Relaxed structures from a DFT study of perovskite SrZrO3 with 1 La for Sr and 1 Li for Sr in 8 formula units; lowest arrangement found, stress-free

They can include metastable forms, forms that only their symmetry keeps from distorting, and reference structures, such as a clean host or a free molecule. Many lattices were held, and may come from another functional. Learned potentials proposed many of the starting structures, and made any amorphous part.

A crystal, started in the perovskite structure (LaLiSr6Zr8O24), loosely relaxed in PBEsol with the lattice free:
{"group": "Pm", "cell": {"a": 8.143, "b": 8.145, "c": 8.156, "beta": 90.9}, "sites": [["La", "1a", 0.9844, 0, 0.0186], ["Li", "1b", 0.9421, 0.5, 0.5746], ["O", "1a", 0.2269, 0, 0.1921], ["O", "1a", 0.2929, 0, 0.778], ["O", "1a", 0.7167, 0, 0.6934], ["O", "1a", 0.8063, 0, 0.2792], ["O", "1b", 0.177, 0.5, 0.7176], ["O", "1b", 0.2944, 0.5, 0.2787], ["O", "1b", 0.7137, 0.5, 0.2106], ["O", "1b", 0.7853, 0.5, 0.7943], ["O", "2c", 0.0042, 0.267, 0.1895], ["O", "2c", 0.2246, 0.199, 0.496], ["O", "2c", 0.2886, 0.2889, 0.9951], ["O", "2c", 0.4988, 0.2967, 0.7128], ["O", "2c", 0.5067, 0.2114, 0.2831], ["O", "2c", 0.7212, 0.2009, 0.9988], ["O", "2c", 0.7965, 0.3002, 0.5023], ["O", "2c", 0.9984, 0.1963, 0.789], ["Sr", "1a", 0.4731, 0, 0.5089], ["Sr", "1a", 0.4853, 0, 0.0198], ["Sr", "1a", 0.9916, 0, 0.5258], ["Sr", "1b", 0.0193, 0.5, 0.9917], ["Sr", "1b", 0.5088, 0.5, 0.9857], ["Sr", "1b", 0.5239, 0.5, 0.484], ["Zr", "2c", 0.2464, 0.2544, 0.7462], ["Zr", "2c", 0.2503, 0.2541, 0.2524], ["Zr", "2c", 0.7467, 0.2482, 0.7508], ["Zr", "2c", 0.7574, 0.2533, 0.2565]]}

A crystal, started in the perovskite structure (LaLiSr6Zr8O24), loosely relaxed in PBEsol with the lattice free:
{"group": "Pm", "cell": {"a": 8.148, "b": 8.149, "c": 8.155, "beta": 90.84}, "sites": [["La", "1b", 0.9704, 0.5, 0.0093], ["Li", "1a", 0.4325, 0, 0.0722], ["O", "1a", 0.206, 0, 0.718], ["O", "1a", 0.2827, 0, 0.2959], ["O", "1a", 0.6824, 0, 0.2219], ["O", "1a", 0.7969, 0, 0.7782], ["O", "1b", 0.2079, 0.5, 0.192], ["O", "1b", 0.2944, 0.5, 0.7897], ["O", "1b", 0.7361, 0.5, 0.7047], ["O", "1b", 0.8035, 0.5, 0.2714], ["O", "2c", 0.0048, 0.2917, 0.797], ["O", "2c", 0.2111, 0.2894, 0.5023], ["O", "2c", 0.2943, 0.1994, 0.0054], ["O", "2c", 0.4976, 0.3013, 0.2855], ["O", "2c", 0.5026, 0.227, 0.6981], ["O", "2c", 0.7281, 0.3061, 0.999], ["O", "2c", 0.7902, 0.2151, 0.498], ["O", "2c", 0.9979, 0.2087, 0.209], ["Sr", "1a", 0.0098, 0, 0.4884], ["Sr", "1a", 0.0235, 0, 0.9855], ["Sr", "1a", 0.5162, 0, 0.4943], ["Sr", "1b", 0.4846, 0.5, 0.5226], ["Sr", "1b", 0.4884, 0.5, 0.0275], ["Sr", "1b", 0.9847, 0.5, 0.5223], ["Zr", "2c", 0.2468, 0.2514, 0.2549], ["Zr", "2c", 0.2574, 0.2468, 0.7587], ["Zr", "2c", 0.744, 0.2457, 0.2497], ["Zr", "2c", 0.7473, 0.246, 0.7531]]}

A crystal, started in the perovskite structure (LaLiSr6Zr8O24), relaxed in PBEsol with the lattice free:
{"group": "Pm", "cell": {"a": 8.138, "b": 8.152, "c": 8.161, "beta": 90.94}, "sites": [["La", "1b", 0.9805, 0.5, 0.525], ["Li", "1a", 0.4316, 0, 0.0729], ["O", "1a", 0.2097, 0, 0.7117], ["O", "1a", 0.2842, 0, 0.296], ["O", "1a", 0.6855, 0, 0.2247], ["O", "1a", 0.7948, 0, 0.7757], ["O", "1b", 0.2146, 0.5, 0.1965], ["O", "1b", 0.2966, 0.5, 0.7847], ["O", "1b", 0.7373, 0.5, 0.6957], ["O", "1b", 0.805, 0.5, 0.2842], ["O", "2c", 0.0038, 0.2927, 0.7783], ["O", "2c", 0.2045, 0.2976, 0.4987], ["O", "2c", 0.2899, 0.1989, 0.0018], ["O", "2c", 0.4976, 0.2977, 0.2829], ["O", "2c", 0.5017, 0.2283, 0.6911], ["O", "2c", 0.723, 0.3034, 0.9971], ["O", "2c", 0.7934, 0.2205, 0.4963], ["O", "2c", 0.9978, 0.2032, 0.2097], ["Sr", "1a", 0.0073, 0, 0.4857], ["Sr", "1a", 0.0237, 0, 0.984], ["Sr", "1a", 0.5182, 0, 0.4905], ["Sr", "1b", 0.4842, 0.5, 0.5163], ["Sr", "1b", 0.4865, 0.5, 0.0265], ["Sr", "1b", 0.9747, 0.5, 0.0068], ["Zr", "2c", 0.2455, 0.2519, 0.2514], ["Zr", "2c", 0.257, 0.2471, 0.7555], ["Zr", "2c", 0.7453, 0.2461, 0.246], ["Zr", "2c", 0.7458, 0.2459, 0.7541]]}

A crystal, started in the perovskite structure (LaLiSr6Zr8O24), relaxed in r2SCAN+rVV10 with the lattice free:
{"group": "Pm", "cell": {"a": 8.157, "b": 8.175, "c": 8.178, "beta": 90.84}, "sites": [["La", "1b", 0.982, 0.5, 0.5225], ["Li", "1a", 0.4358, 0, 0.072], ["O", "1a", 0.2118, 0, 0.7115], ["O", "1a", 0.2836, 0, 0.2963], ["O", "1a", 0.6842, 0, 0.2208], ["O", "1a", 0.7922, 0, 0.776], ["O", "1b", 0.2141, 0.5, 0.199], ["O", "1b", 0.2932, 0.5, 0.7854], ["O", "1b", 0.7387, 0.5, 0.6961], ["O", "1b", 0.803, 0.5, 0.2838], ["O", "2c", 0.0037, 0.2894, 0.7793], ["O", "2c", 0.2051, 0.2963, 0.4989], ["O", "2c", 0.2914, 0.1991, 0.0022], ["O", "2c", 0.4975, 0.2972, 0.2834], ["O", "2c", 0.5016, 0.2297, 0.6923], ["O", "2c", 0.7228, 0.3031, 0.9969], ["O", "2c", 0.7917, 0.219, 0.4958], ["O", "2c", 0.9977, 0.2042, 0.2103], ["Sr", "1a", 0.0079, 0, 0.4865], ["Sr", "1a", 0.0219, 0, 0.9839], ["Sr", "1a", 0.5179, 0, 0.4917], ["Sr", "1b", 0.4853, 0.5, 0.5156], ["Sr", "1b", 0.4865, 0.5, 0.0252], ["Sr", "1b", 0.976, 0.5, 0.0061], ["Zr", "2c", 0.2463, 0.2512, 0.2512], ["Zr", "2c", 0.2572, 0.2467, 0.7559], ["Zr", "2c", 0.7448, 0.2456, 0.2453], ["Zr", "2c", 0.7457, 0.2458, 0.754]]}

A crystal, started in the perovskite structure (LaLiSr6Zr8O24), relaxed in LDA with the lattice free:
{"group": "Pm", "cell": {"a": 8.069, "b": 8.084, "c": 8.094, "beta": 91.01}, "sites": [["La", "1b", 0.9808, 0.5, 0.5247], ["Li", "1a", 0.435, 0, 0.0769], ["O", "1a", 0.2082, 0, 0.712], ["O", "1a", 0.2847, 0, 0.298], ["O", "1a", 0.6795, 0, 0.2217], ["O", "1a", 0.7969, 0, 0.7758], ["O", "1b", 0.2128, 0.5, 0.1965], ["O", "1b", 0.2981, 0.5, 0.7855], ["O", "1b", 0.7368, 0.5, 0.6939], ["O", "1b", 0.8052, 0.5, 0.2835], ["O", "2c", 0.0039, 0.2937, 0.7794], ["O", "2c", 0.2038, 0.2976, 0.4994], ["O", "2c", 0.2917, 0.1975, 0.0027], ["O", "2c", 0.4973, 0.2995, 0.2839], ["O", "2c", 0.5016, 0.2279, 0.6889], ["O", "2c", 0.722, 0.3054, 0.9967], ["O", "2c", 0.794, 0.2189, 0.4957], ["O", "2c", 0.9972, 0.2013, 0.2088], ["Sr", "1a", 0.0085, 0, 0.485], ["Sr", "1a", 0.0257, 0, 0.9827], ["Sr", "1a", 0.5196, 0, 0.4902], ["Sr", "1b", 0.483, 0.5, 0.517], ["Sr", "1b", 0.4858, 0.5, 0.0281], ["Sr", "1b", 0.9736, 0.5, 0.0071], ["Zr", "2c", 0.2455, 0.2517, 0.2517], ["Zr", "2c", 0.2576, 0.2469, 0.756], ["Zr", "2c", 0.7449, 0.2457, 0.2453], ["Zr", "2c", 0.7459, 0.2459, 0.7538]]}
